Relaxed structures from a DFT study of these cases:
- tricarbonyl(trimethylenemethane)ruthenium adsorbed on β-Si3N4(0001) with 6.0 Si-H and 6.0 NH per nm²
- the reaction Ru(tmm)(CO)3 → Ru(tmm)(CO)2* + CO (Ru(tmm)(CO)3 = tricarbonyl(trimethylenemethane)ruthenium) on β-Si3N4(0001) with 6.0 Si-H and 6.0 NH per nm²
- the reaction Si-H* + Ru(tmm)(CO)3 → Si-Ru(CO)3(tmm·H)* (Ru(tmm)(CO)3 = tricarbonyl(trimethylenemethane)ruthenium) on β-Si3N4(0001) with 6.0 Si-H and 6.0 NH per nm²
- the reaction N-H* + Ru(tmm)(CO)3 → N-Ru(CO)3(tmm·H)* (Ru(tmm)(CO)3 = tricarbonyl(trimethylenemethane)ruthenium) on β-Si3N4(0001) with 6.0 Si-H and 6.0 NH per nm²

They can include metastable forms and reference structures, such as a clean host or a free molecule. Learned potentials proposed many of the starting structures, and made any amorphous part.

A slab (C7H42N60O3RuSi45), relaxed in r2SCAN+rVV10 with the first 60 atoms held:
158
Lattice="13.1581 0 0 -6.5791 11.3953 0 0 0 27.5" pbc="T T F"
H 10.907 0.976 6
H 6.859 1.361 6
H 1.971 1.461 6
H 4.328 4.775 6
H 0.28 5.159 6
H 8.55 5.26 6
H -2.251 8.573 6
H 6.859 8.958 6
H 1.971 9.058 6
H 4.546 1.866 6.36
H -0.657 2.727 6.36
H 9.268 3.005 6.359
H -2.033 5.664 6.36
H 5.922 6.525 6.36
H 2.69 6.803 6.359
H 4.546 9.463 6.36
H -0.657 10.323 6.36
H -3.89 10.602 6.359
N 8.772 0 7.197
Si 10.487 0.212 7.197
Si 7.731 1.378 7.197
Si 1.52 2.207 7.197
N -0.203 2.392 7.197
N 4.609 2.426 7.197
N 8.752 2.779 7.197
N 2.193 3.798 7.197
Si 3.908 4.011 7.197
Si 1.152 5.177 7.197
Si 8.099 6.006 7.197
N -1.97 6.225 7.197
N 6.376 6.19 7.197
N 2.173 6.577 7.197
N -4.386 7.597 7.197
Si -2.672 7.809 7.197
Si 7.731 8.975 7.197
Si 1.52 9.804 7.197
N -0.203 9.989 7.197
N 4.609 10.023 7.197
N -4.406 10.375 7.197
N 4.386 0 8.649
N 10.985 1.02 8.649
N 1.97 1.372 8.649
N 6.782 1.406 8.649
Si 5.059 1.591 8.649
Si -1.152 2.42 8.649
Si 9.251 3.586 8.649
N -2.193 3.798 8.649
N 4.406 4.818 8.649
N 0.203 5.205 8.649
N 8.549 5.171 8.649
Si -1.52 5.39 8.649
Si 5.427 6.218 8.649
Si 2.672 7.384 8.649
N 4.386 7.597 8.649
N -2.173 8.617 8.649
N 1.97 8.969 8.649
N 6.782 9.003 8.649
Si 5.059 9.188 8.649
Si -1.152 10.017 8.649
Si -3.908 11.183 8.649
N 8.772 -0.001 10.111
Si 10.488 0.202 10.093
Si 7.739 1.385 10.094
Si 1.51 2.212 10.093
N -0.218 2.393 10.104
N 4.615 2.413 10.103
N 8.761 2.791 10.104
N 2.193 3.799 10.111
Si 3.909 4 10.095
Si 1.16 5.185 10.095
Si 8.087 6.009 10.095
N -1.963 6.211 10.104
N 6.36 6.192 10.104
N 2.181 6.59 10.103
N -4.386 7.596 10.112
Si -2.67 7.798 10.094
Si 7.739 8.982 10.094
Si 1.509 9.807 10.094
N -0.219 9.988 10.104
N 4.616 10.011 10.102
N -4.398 10.387 10.104
N 10.964 1.023 11.532
N 1.985 1.391 11.531
N 6.791 1.385 11.532
N 4.385 4.82 11.534
N 0.214 5.188 11.535
N 8.56 5.188 11.535
N -2.197 8.618 11.534
N 1.979 8.985 11.534
N 6.791 8.983 11.532
Si 5.075 1.589 11.566
Si -1.158 2.405 11.57
Si 9.243 3.601 11.569
Si -1.502 5.389 11.569
Si 5.417 6.205 11.569
Si 2.663 7.398 11.569
Si 5.076 9.188 11.566
Si -1.163 10.001 11.568
Si -3.918 11.198 11.568
N -2.192 3.798 11.686
N 4.385 7.599 11.681
N -2.195 11.394 11.682
Si 10.469 0.255 13.001
Si 7.698 1.347 13.007
Si 1.567 2.196 13.006
N -0.141 2.355 12.955
N 4.604 2.489 12.95
N 8.697 2.74 12.952
Si 3.899 4.05 13.007
Si 1.125 5.149 13.008
Si 8.135 5.995 13.008
N 6.431 6.164 12.954
N -1.975 6.291 12.953
N 2.125 6.54 12.956
Si -2.685 7.851 13.008
Si 7.698 8.944 13.006
Si 1.556 9.792 13.006
N -0.149 9.959 12.955
N 4.606 10.093 12.951
N -4.467 10.341 12.953
N 2.194 3.799 13.158
N 8.77 7.597 13.16
N 2.19 11.393 13.153
H 4.555 1.933 13.794
H -0.597 2.665 13.803
H 9.201 2.976 13.797
H -2.027 5.733 13.796
H 5.968 6.484 13.795
H 2.677 6.737 13.781
H 4.496 9.517 13.775
H -0.602 10.29 13.796
H -3.99 10.601 13.806
H 10.927 1.049 14.165
H 2.029 1.399 14.161
H 6.783 1.36 14.17
H 4.373 4.826 14.172
H 0.207 5.159 14.17
H 8.582 5.195 14.172
H -2.215 8.636 14.172
H 2.005 8.996 14.172
H 6.782 8.955 14.169
O 4.357 7.423 15.332
O 0.049 0.124 15.753
C 4.429 8.344 16.015
C 5.828 10.87 16.246
O 2 11.295 16.498
C 2.972 10.736 16.715
Ru 4.569 9.802 17.225
H 6.136 7.78 18.488
C 6.073 8.856 18.587
H 7.016 9.386 18.63
H 3.706 7.664 18.907
C 3.698 8.743 18.996
H 12.351 0.03 19.245
C 4.933 9.424 19.237
C 4.856 10.851 19.186
H 2.779 9.184 19.36
H 3.963 11.339 19.556

A slab (C7H42N60O3RuSi45), relaxed in r2SCAN+rVV10 with the first 60 atoms held:
158
Lattice="13.1581 0 0 -6.5791 11.3953 0 0 0 27.5" pbc="T T F"
H 10.907 0.976 6
H 6.859 1.361 6
H 1.971 1.461 6
H 4.328 4.775 6
H 0.28 5.159 6
H 8.55 5.26 6
H -2.251 8.573 6
H 6.859 8.958 6
H 1.971 9.058 6
H 4.546 1.866 6.36
H -0.657 2.727 6.36
H 9.268 3.005 6.359
H -2.033 5.664 6.36
H 5.922 6.525 6.36
H 2.69 6.803 6.359
H 4.546 9.463 6.36
H -0.657 10.323 6.36
H -3.89 10.602 6.359
N 8.772 0 7.197
Si 10.487 0.212 7.197
Si 7.731 1.378 7.197
Si 1.52 2.207 7.197
N -0.203 2.392 7.197
N 4.609 2.426 7.197
N 8.752 2.779 7.197
N 2.193 3.798 7.197
Si 3.908 4.011 7.197
Si 1.152 5.177 7.197
Si 8.099 6.006 7.197
N -1.97 6.225 7.197
N 6.376 6.19 7.197
N 2.173 6.577 7.197
N -4.386 7.597 7.197
Si -2.672 7.809 7.197
Si 7.731 8.975 7.197
Si 1.52 9.804 7.197
N -0.203 9.989 7.197
N 4.609 10.023 7.197
N -4.406 10.375 7.197
N 4.386 0 8.649
N 10.985 1.02 8.649
N 1.97 1.372 8.649
N 6.782 1.406 8.649
Si 5.059 1.591 8.649
Si -1.152 2.42 8.649
Si 9.251 3.586 8.649
N -2.193 3.798 8.649
N 4.406 4.818 8.649
N 0.203 5.205 8.649
N 8.549 5.171 8.649
Si -1.52 5.39 8.649
Si 5.427 6.218 8.649
Si 2.672 7.384 8.649
N 4.386 7.597 8.649
N -2.173 8.617 8.649
N 1.97 8.969 8.649
N 6.782 9.003 8.649
Si 5.059 9.188 8.649
Si -1.152 10.017 8.649
Si -3.908 11.183 8.649
N 8.772 0 10.111
Si 10.488 0.202 10.094
Si 7.739 1.386 10.094
Si 1.509 2.211 10.094
N -0.218 2.393 10.103
N 4.615 2.413 10.103
N 8.76 2.791 10.103
N 2.193 3.798 10.114
Si 3.909 4 10.094
Si 1.16 5.184 10.094
Si 8.088 6.01 10.094
N -1.963 6.211 10.104
N 6.36 6.191 10.104
N 2.181 6.589 10.103
N -4.386 7.597 10.112
Si -2.67 7.798 10.094
Si 7.739 8.983 10.094
Si 1.509 9.808 10.094
N -0.218 9.989 10.103
N 4.616 10.01 10.103
N -4.398 10.389 10.104
N 10.962 1.021 11.533
N 1.984 1.392 11.535
N 6.792 1.386 11.533
N 4.381 4.821 11.534
N 0.213 5.183 11.534
N 8.559 5.189 11.535
N -2.194 8.617 11.535
N 1.982 8.988 11.533
N 6.793 8.985 11.535
Si 5.077 1.589 11.567
Si -1.162 2.406 11.567
Si 9.241 3.601 11.568
Si -1.503 5.387 11.568
Si 5.417 6.204 11.568
Si 2.664 7.401 11.566
Si 5.077 9.188 11.568
Si -1.161 10.001 11.568
Si -3.915 11.199 11.568
N 10.963 3.798 11.68
N 4.387 7.599 11.68
N -2.192 11.394 11.68
N -0.147 2.366 12.948
N 4.604 2.489 12.948
N 2.122 6.541 12.947
Si 10.475 0.254 13.007
Si 7.701 1.348 13.007
Si 1.556 2.197 13.007
N 8.699 2.742 12.953
Si 3.899 4.048 13.007
Si 1.124 5.151 13.006
Si 8.138 5.996 13.008
N 6.432 6.163 12.954
N -1.975 6.288 12.953
Si -2.683 7.849 13.008
Si 7.702 8.947 13.008
Si 1.561 9.793 13.007
N -0.145 9.961 12.953
N 4.604 10.088 12.953
N -4.458 10.34 12.954
N 8.772 0 13.16
N 2.193 3.799 13.172
N -4.386 7.597 13.16
H 4.592 1.95 13.803
H -0.607 2.652 13.802
H 9.215 2.968 13.793
H -2.026 5.73 13.796
H 5.974 6.488 13.795
H 2.6 6.797 13.801
H 4.542 9.528 13.793
H -0.599 10.294 13.793
H -3.949 10.574 13.796
H 10.947 1.04 14.17
H 1.989 1.395 14.175
H 6.783 1.363 14.169
H 4.376 4.824 14.174
H 0.213 5.178 14.173
H 8.583 5.196 14.172
H -2.212 8.633 14.172
H 2.007 8.991 14.169
H 6.787 8.961 14.172
O 4.2 2.04 16.072
O -0.324 2.988 16.087
O 2.798 6.429 16.075
C 3.445 2.72 16.598
C 0.645 3.306 16.606
C 2.57 5.435 16.596
Ru 2.219 3.824 17.56
C 1.937 2.468 19.325
C 3.547 4.265 19.312
C 1.185 4.761 19.316
H 2.721 1.731 19.44
H 0.922 2.108 19.44
H 4.367 3.568 19.426
H 0.154 4.453 19.432
H 3.795 5.314 19.419
H 1.38 5.821 19.423
C 2.224 3.833 19.64

A slab (C7H42N60O3RuSi45), relaxed in r2SCAN+rVV10 with the first 60 atoms held:
158
Lattice="13.1581 0 0 -6.5791 11.3953 0 0 0 27.5" pbc="T T F"
H 10.907 0.976 6
H 6.859 1.361 6
H 1.971 1.461 6
H 4.328 4.775 6
H 0.28 5.159 6
H 8.55 5.26 6
H -2.251 8.573 6
H 6.859 8.958 6
H 1.971 9.058 6
H 4.546 1.866 6.36
H -0.657 2.727 6.36
H 9.268 3.005 6.359
H -2.033 5.664 6.36
H 5.922 6.525 6.36
H 2.69 6.803 6.359
H 4.546 9.463 6.36
H -0.657 10.323 6.36
H -3.89 10.602 6.359
N 8.772 0 7.197
Si 10.487 0.212 7.197
Si 7.731 1.378 7.197
Si 1.52 2.207 7.197
N -0.203 2.392 7.197
N 4.609 2.426 7.197
N 8.752 2.779 7.197
N 2.193 3.798 7.197
Si 3.908 4.011 7.197
Si 1.152 5.177 7.197
Si 8.099 6.006 7.197
N -1.97 6.225 7.197
N 6.376 6.19 7.197
N 2.173 6.577 7.197
N -4.386 7.597 7.197
Si -2.672 7.809 7.197
Si 7.731 8.975 7.197
Si 1.52 9.804 7.197
N -0.203 9.989 7.197
N 4.609 10.023 7.197
N -4.406 10.375 7.197
N 4.386 0 8.649
N 10.985 1.02 8.649
N 1.97 1.372 8.649
N 6.782 1.406 8.649
Si 5.059 1.591 8.649
Si -1.152 2.42 8.649
Si 9.251 3.586 8.649
N -2.193 3.798 8.649
N 4.406 4.818 8.649
N 0.203 5.205 8.649
N 8.549 5.171 8.649
Si -1.52 5.39 8.649
Si 5.427 6.218 8.649
Si 2.672 7.384 8.649
N 4.386 7.597 8.649
N -2.173 8.617 8.649
N 1.97 8.969 8.649
N 6.782 9.003 8.649
Si 5.059 9.188 8.649
Si -1.152 10.017 8.649
Si -3.908 11.183 8.649
N 8.772 0 10.112
Si 10.488 0.201 10.094
Si 7.739 1.386 10.094
Si 1.509 2.211 10.094
N -0.219 2.393 10.103
N 4.616 2.413 10.103
N 8.76 2.792 10.103
N 2.193 3.799 10.112
Si 3.91 3.999 10.095
Si 1.161 5.184 10.094
Si 8.088 6.01 10.094
N -1.963 6.212 10.103
N 6.36 6.191 10.104
N 2.182 6.59 10.104
N -4.386 7.597 10.112
Si -2.67 7.798 10.094
Si 7.739 8.983 10.095
Si 1.509 9.808 10.095
N -0.219 9.989 10.103
N 4.616 10.009 10.104
N -4.398 10.388 10.103
N 10.962 1.021 11.534
N 1.98 1.39 11.532
N 6.792 1.389 11.532
N 4.385 4.818 11.536
N 0.214 5.185 11.534
N 8.561 5.19 11.534
N -2.194 8.617 11.533
N 1.98 8.987 11.536
N 6.793 8.985 11.536
Si 5.076 1.59 11.568
Si -1.163 2.405 11.567
Si 9.243 3.603 11.567
Si -1.502 5.388 11.567
Si 5.418 6.203 11.569
Si 2.663 7.4 11.569
Si 5.077 9.187 11.569
Si -1.161 10.003 11.568
Si -3.915 11.198 11.568
N 4.386 0 11.679
N -2.193 3.799 11.68
N 4.386 7.597 11.684
Si 10.474 0.253 13.008
Si 7.702 1.351 13.005
Si 1.558 2.196 13.005
N -0.147 2.366 12.951
N 4.602 2.486 12.952
N 8.701 2.743 12.951
Si 3.897 4.047 13.009
Si 1.122 5.146 13.008
Si 8.14 5.996 13.008
N 6.435 6.163 12.954
N -1.975 6.287 12.951
N 2.12 6.54 12.954
Si -2.681 7.848 13.005
Si 7.704 8.949 13.009
Si 1.556 9.795 13.009
N -0.148 9.965 12.952
N 4.603 10.088 12.954
N -4.454 10.339 12.952
N 8.77 0.001 13.163
N 2.193 3.797 13.163
N -4.385 7.598 13.163
H 4.532 1.922 13.791
H -0.603 2.69 13.794
H 9.209 2.976 13.794
H -2.028 5.731 13.794
H 5.979 6.488 13.797
H 2.629 6.772 13.796
H 4.55 9.532 13.797
H -0.602 10.307 13.791
H -3.931 10.561 13.791
H 10.945 1.04 14.17
H 1.995 1.391 14.165
H 6.786 1.375 14.165
H 4.368 4.832 14.173
H 0.205 5.161 14.17
H 8.586 5.194 14.17
H -2.203 8.63 14.165
H 2 8.995 14.173
H 6.789 8.964 14.173
C 4.391 0.001 15.915
H 5.332 1.949 16.124
H 3.49 1.967 16.123
H -3.44 9.634 16.131
H -0.972 9.608 16.132
H -4.345 11.238 16.129
H -0.035 11.194 16.127
C 4.405 1.397 16.234
C -3.404 10.711 16.239
C -0.987 10.687 16.239
Ru 4.391 0.005 17.991
C 2.971 0.845 18.96
C 5.829 0.818 18.956
C -2.206 9.754 18.965
O 6.708 1.314 19.493
O 2.103 1.359 19.497
O -2.217 8.747 19.505

A slab (C7H42N60O3RuSi45), relaxed in r2SCAN+rVV10 with the first 60 atoms held:
158
Lattice="13.1581 0 0 -6.5791 11.3953 0 0 0 27.5" pbc="T T F"
H 10.907 0.976 6
H 6.859 1.361 6
H 1.971 1.461 6
H 4.328 4.775 6
H 0.28 5.159 6
H 8.55 5.26 6
H -2.251 8.573 6
H 6.859 8.958 6
H 1.971 9.058 6
H 4.546 1.866 6.36
H -0.657 2.727 6.36
H 9.268 3.005 6.359
H -2.033 5.664 6.36
H 5.922 6.525 6.36
H 2.69 6.803 6.359
H 4.546 9.463 6.36
H -0.657 10.323 6.36
H -3.89 10.602 6.359
N 8.772 0 7.197
Si 10.487 0.212 7.197
Si 7.731 1.378 7.197
Si 1.52 2.207 7.197
N -0.203 2.392 7.197
N 4.609 2.426 7.197
N 8.752 2.779 7.197
N 2.193 3.798 7.197
Si 3.908 4.011 7.197
Si 1.152 5.177 7.197
Si 8.099 6.006 7.197
N -1.97 6.225 7.197
N 6.376 6.19 7.197
N 2.173 6.577 7.197
N -4.386 7.597 7.197
Si -2.672 7.809 7.197
Si 7.731 8.975 7.197
Si 1.52 9.804 7.197
N -0.203 9.989 7.197
N 4.609 10.023 7.197
N -4.406 10.375 7.197
N 4.386 0 8.649
N 10.985 1.02 8.649
N 1.97 1.372 8.649
N 6.782 1.406 8.649
Si 5.059 1.591 8.649
Si -1.152 2.42 8.649
Si 9.251 3.586 8.649
N -2.193 3.798 8.649
N 4.406 4.818 8.649
N 0.203 5.205 8.649
N 8.549 5.171 8.649
Si -1.52 5.39 8.649
Si 5.427 6.218 8.649
Si 2.672 7.384 8.649
N 4.386 7.597 8.649
N -2.173 8.617 8.649
N 1.97 8.969 8.649
N 6.782 9.003 8.649
Si 5.059 9.188 8.649
Si -1.152 10.017 8.649
Si -3.908 11.183 8.649
N 8.772 0 10.113
Si 10.489 0.201 10.093
Si 7.739 1.386 10.094
Si 1.51 2.212 10.093
N -0.218 2.393 10.104
N 4.616 2.413 10.103
N 8.761 2.791 10.104
N 2.193 3.799 10.111
Si 3.91 4 10.095
Si 1.16 5.185 10.095
Si 8.087 6.009 10.095
N -1.963 6.211 10.104
N 6.36 6.192 10.104
N 2.181 6.59 10.103
N -4.386 7.596 10.111
Si -2.67 7.798 10.094
Si 7.739 8.982 10.094
Si 1.508 9.808 10.093
N -0.219 9.99 10.104
N 4.616 10.01 10.103
N -4.398 10.387 10.104
N 10.963 1.022 11.532
N 1.985 1.392 11.531
N 6.791 1.385 11.534
N 4.386 4.819 11.534
N 0.214 5.189 11.536
N 8.56 5.188 11.535
N -2.197 8.618 11.534
N 1.979 8.985 11.533
N 6.791 8.983 11.532
Si 5.075 1.59 11.567
Si -1.158 2.405 11.57
Si 9.243 3.602 11.569
Si -1.501 5.39 11.57
Si 5.418 6.205 11.569
Si 2.664 7.398 11.569
Si 5.076 9.187 11.567
Si -1.164 10.002 11.566
Si -3.918 11.199 11.569
N 4.384 0 11.682
N -2.192 3.799 11.686
N 4.385 7.599 11.68
Si 10.473 0.254 13.003
Si 7.699 1.348 13.007
Si 1.567 2.197 13.006
N -0.14 2.357 12.954
N 4.606 2.489 12.952
N 8.698 2.74 12.953
Si 3.9 4.051 13.008
Si 1.127 5.15 13.009
Si 8.135 5.996 13.008
N 6.431 6.165 12.955
N -1.975 6.292 12.953
N 2.127 6.541 12.956
Si -2.685 7.852 13.008
Si 7.698 8.944 13.006
Si 1.556 9.792 13.002
N -0.148 9.962 12.952
N 4.605 10.091 12.952
N -4.468 10.341 12.953
N 2.195 3.8 13.157
N 8.77 7.597 13.159
N 2.191 11.393 13.162
H 4.543 1.93 13.792
H -0.595 2.67 13.802
H 9.202 2.978 13.797
H -2.026 5.735 13.796
H 5.968 6.483 13.796
H 2.683 6.736 13.78
H 4.499 9.519 13.78
H -0.605 10.291 13.792
H -3.996 10.604 13.808
H 10.939 1.055 14.159
H 2.031 1.399 14.16
H 6.787 1.361 14.174
H 4.373 4.831 14.171
H 0.207 5.16 14.17
H 8.584 5.195 14.171
H -2.215 8.638 14.171
H 1.997 8.988 14.166
H 6.782 8.955 14.168
O 4.352 7.472 15.338
O 0.123 0.102 15.807
C 4.459 8.364 16.055
H 2.087 10.425 16.053
H 9.621 0.585 16.24
C 5.922 10.843 16.325
C 2.798 11.001 16.632
Ru 4.603 9.817 17.272
H 2.018 8.791 17.904
C 2.912 10.763 18.035
H 10.827 1.049 18.341
C 2.736 9.402 18.437
C 5.832 8.951 18.454
C 10.565 0.055 18.682
O 6.549 8.442 19.185
H 2.916 9.135 19.471
H 4.197 11.231 19.721

A slab (C7H42N60O3RuSi45), relaxed in r2SCAN+rVV10 with the first 60 atoms held:
158
Lattice="13.1581 0 0 -6.5791 11.3953 0 0 0 27.5" pbc="T T F"
H 10.907 0.976 6
H 6.859 1.361 6
H 1.971 1.461 6
H 4.328 4.775 6
H 0.28 5.159 6
H 8.55 5.26 6
H -2.251 8.573 6
H 6.859 8.958 6
H 1.971 9.058 6
H 4.546 1.866 6.36
H -0.657 2.727 6.36
H 9.268 3.005 6.359
H -2.033 5.664 6.36
H 5.922 6.525 6.36
H 2.69 6.803 6.359
H 4.546 9.463 6.36
H -0.657 10.323 6.36
H -3.89 10.602 6.359
N 8.772 0 7.197
Si 10.487 0.212 7.197
Si 7.731 1.378 7.197
Si 1.52 2.207 7.197
N -0.203 2.392 7.197
N 4.609 2.426 7.197
N 8.752 2.779 7.197
N 2.193 3.798 7.197
Si 3.908 4.011 7.197
Si 1.152 5.177 7.197
Si 8.099 6.006 7.197
N -1.97 6.225 7.197
N 6.376 6.19 7.197
N 2.173 6.577 7.197
N -4.386 7.597 7.197
Si -2.672 7.809 7.197
Si 7.731 8.975 7.197
Si 1.52 9.804 7.197
N -0.203 9.989 7.197
N 4.609 10.023 7.197
N -4.406 10.375 7.197
N 4.386 0 8.649
N 10.985 1.02 8.649
N 1.97 1.372 8.649
N 6.782 1.406 8.649
Si 5.059 1.591 8.649
Si -1.152 2.42 8.649
Si 9.251 3.586 8.649
N -2.193 3.798 8.649
N 4.406 4.818 8.649
N 0.203 5.205 8.649
N 8.549 5.171 8.649
Si -1.52 5.39 8.649
Si 5.427 6.218 8.649
Si 2.672 7.384 8.649
N 4.386 7.597 8.649
N -2.173 8.617 8.649
N 1.97 8.969 8.649
N 6.782 9.003 8.649
Si 5.059 9.188 8.649
Si -1.152 10.017 8.649
Si -3.908 11.183 8.649
N 8.773 0 10.112
Si 10.489 0.201 10.095
Si 7.74 1.385 10.092
Si 1.508 2.212 10.095
N -0.219 2.392 10.104
N 4.615 2.413 10.104
N 8.759 2.791 10.101
N 2.193 3.799 10.112
Si 3.909 3.999 10.094
Si 1.159 5.184 10.095
Si 8.088 6.011 10.09
N -1.963 6.211 10.104
N 6.361 6.192 10.103
N 2.182 6.589 10.104
N -4.386 7.598 10.112
Si -2.668 7.798 10.095
Si 7.74 8.983 10.094
Si 1.51 9.808 10.095
N -0.218 9.99 10.104
N 4.617 10.009 10.104
N -4.398 10.389 10.105
N 10.965 1.02 11.535
N 1.978 1.391 11.536
N 6.791 1.388 11.53
N 4.387 4.817 11.534
N 0.211 5.186 11.534
N 8.561 5.188 11.526
N -2.194 8.618 11.535
N 1.985 8.987 11.533
N 6.794 8.984 11.535
Si 5.077 1.592 11.569
Si -1.162 2.406 11.57
Si 9.24 3.599 11.566
Si -1.505 5.387 11.57
Si 5.42 6.201 11.569
Si 2.665 7.399 11.569
Si 5.078 9.186 11.569
Si -1.16 10.003 11.569
Si -3.917 11.201 11.569
N 4.385 0.002 11.686
N 10.962 3.797 11.68
N 4.389 7.595 11.685
Si 10.48 0.251 13.009
Si 7.701 1.341 13.003
Si 1.553 2.199 13.009
N -0.151 2.371 12.958
N 4.608 2.494 12.956
N 8.689 2.743 12.951
Si 3.893 4.054 13.008
Si 1.12 5.148 13.01
Si 8.149 6.002 12.994
N 6.44 6.154 12.956
N -1.98 6.284 12.954
N 2.122 6.539 12.952
Si -2.678 7.848 13.01
Si 7.702 8.95 13.008
Si 1.564 9.792 13.008
N -0.142 9.961 12.952
N 4.608 10.086 12.955
N -4.461 10.344 12.955
N 2.191 3.798 13.159
N -4.384 7.602 13.161
N 2.197 11.394 13.157
H 4.509 1.921 13.784
H -0.605 2.726 13.79
H 9.259 2.922 13.768
H -2.03 5.722 13.795
H 5.992 6.511 13.79
H 2.62 6.779 13.798
H 4.551 9.529 13.797
H -0.596 10.281 13.797
H -3.952 10.576 13.797
H 8.61 5.201 14.146
H 10.947 1.038 14.172
H 6.776 1.333 14.156
H 2.006 1.398 14.17
H 4.362 4.845 14.169
H 0.207 5.167 14.172
H -2.208 8.635 14.172
H 2.009 8.991 14.17
H 6.786 8.959 14.172
H 6.943 4.073 15.005
O 10.827 3.846 15.395
H 6.106 2.738 15.944
C 6.72 3.629 15.967
C 9.941 3.671 16.107
H 7.92 6.003 16.274
C 6.691 4.437 17.144
C 7.654 5.494 17.192
O 8.48 0.365 17.263
C 8.514 1.507 17.305
Ru 8.503 3.423 17.328
H 7.749 6.071 18.104
H 5.905 2.827 18.368
C 6.533 3.71 18.365
C 9.565 3.675 18.9
H 6.614 4.24 19.305
O 10.161 3.844 19.861

A slab (C7H42N60O3RuSi45), relaxed in r2SCAN+rVV10 with the first 60 atoms held:
158
Lattice="13.1581 0 0 -6.5791 11.3953 0 0 0 27.5" pbc="T T F"
H 10.907 0.976 6
H 6.859 1.361 6
H 1.971 1.461 6
H 4.328 4.775 6
H 0.28 5.159 6
H 8.55 5.26 6
H -2.251 8.573 6
H 6.859 8.958 6
H 1.971 9.058 6
H 4.546 1.866 6.36
H -0.657 2.727 6.36
H 9.269 3.005 6.359
H -2.033 5.664 6.36
H 5.922 6.525 6.36
H 2.689 6.803 6.359
H 4.546 9.463 6.36
H -0.657 10.323 6.36
H -3.89 10.602 6.359
N 8.772 0 7.197
Si 10.487 0.212 7.197
Si 7.731 1.379 7.197
Si 1.52 2.207 7.197
N -0.203 2.392 7.197
N 4.609 2.426 7.197
N 8.752 2.779 7.197
N 2.193 3.798 7.197
Si 3.908 4.011 7.197
Si 1.152 5.177 7.197
Si 8.099 6.006 7.197
N -1.97 6.225 7.197
N 6.376 6.191 7.197
N 2.173 6.577 7.197
N -4.386 7.597 7.197
Si -2.672 7.809 7.197
Si 7.731 8.975 7.197
Si 1.52 9.804 7.197
N -0.203 9.989 7.197
N 4.609 10.023 7.197
N -4.406 10.375 7.197
N 4.386 0 8.649
N 10.985 1.02 8.649
N 1.97 1.372 8.649
N 6.783 1.406 8.649
Si 5.059 1.591 8.649
Si -1.152 2.42 8.649
Si 9.251 3.586 8.649
N -2.193 3.799 8.649
N 4.406 4.818 8.649
N 0.203 5.205 8.649
N 8.549 5.171 8.649
Si -1.52 5.389 8.649
Si 5.427 6.218 8.649
Si 2.672 7.384 8.649
N 4.386 7.597 8.649
N -2.173 8.617 8.649
N 1.97 8.969 8.649
N 6.782 9.003 8.649
Si 5.059 9.188 8.649
Si -1.152 10.017 8.649
Si -3.908 11.183 8.649
N 8.77 0 10.109
Si 10.484 0.205 10.092
Si 7.739 1.387 10.092
Si 1.51 2.215 10.087
N -0.218 2.402 10.105
N 4.611 2.415 10.099
N 8.759 2.793 10.102
N 2.181 3.803 10.114
Si 3.898 4 10.081
Si 1.143 5.188 10.139
Si 8.089 6.012 10.091
N -1.943 6.214 10.108
N 6.363 6.201 10.098
N 2.169 6.591 10.11
N -4.381 7.596 10.112
Si -2.662 7.795 10.091
Si 7.741 8.98 10.092
Si 1.51 9.807 10.091
N -0.216 9.992 10.101
N 4.613 10.014 10.099
N -4.396 10.384 10.1
N 10.953 1.032 11.528
N 2.006 1.39 11.512
N 6.79 1.387 11.528
N 4.382 4.83 11.5
N 8.55 5.191 11.533
N -2.195 8.631 11.522
N 1.985 8.987 11.529
N 6.784 8.99 11.526
Si 5.078 1.596 11.563
Si -1.168 2.413 11.564
Si 9.238 3.605 11.567
N 0.221 5.203 11.636
Si -1.496 5.4 11.59
Si 5.412 6.211 11.554
Si 2.657 7.395 11.574
Si 5.069 9.191 11.56
Si -1.154 10.01 11.566
Si -3.909 11.196 11.558
N 4.389 0.004 11.686
N -2.197 3.81 11.679
N 4.381 7.601 11.678
N -0.141 2.319 12.934
N 4.626 2.514 12.945
N 8.689 2.75 12.948
N 6.416 6.163 12.946
N -0.132 9.966 12.942
N 4.601 10.094 12.944
N -4.465 10.343 12.945
Si 10.471 0.259 12.998
Si 7.697 1.357 13.002
Si 1.562 2.186 12.976
Si 3.898 4.067 12.964
Si 8.117 6.001 12.999
N -2.027 6.312 12.953
N 2.144 6.538 12.982
Si -2.721 7.882 12.985
Si 7.682 8.959 13.002
Si 1.573 9.804 12.997
N 2.209 3.777 13.128
N 8.772 0.012 13.152
Si 1.134 5.144 13.178
N 8.742 7.606 13.154
H -2.373 5.71 13.688
H 4.585 1.966 13.794
H -0.629 2.313 13.816
H 9.214 2.97 13.784
H 5.964 6.52 13.778
H 2.654 6.826 13.808
H 4.53 9.534 13.783
H -0.598 10.216 13.804
H -3.931 10.55 13.778
H 1.979 1.366 14.138
H 4.37 4.921 14.07
H -2.283 8.705 14.13
H 2.063 9.015 14.145
H 10.948 1.03 14.168
H 6.781 1.363 14.166
H 8.571 5.209 14.164
H 6.766 8.982 14.165
O 10.872 3.711 14.904
C -1.306 4.288 15.095
C 0.034 6.963 15.247
O -0.088 8.097 15.173
H 2.948 2.59 15.421
H 3.935 4.048 15.717
Ru 0.21 5.154 15.755
C 3.22 3.353 16.145
H 0.838 2.287 16.487
C 2.028 4.037 16.73
H 2.984 5.942 16.737
C 0.85 3.28 16.926
H 3.712 2.851 16.985
C 2.099 5.408 17.067
C -0.744 5.601 17.372
H 0.257 3.377 17.823
H 1.665 5.79 17.98
O -1.448 5.986 18.189
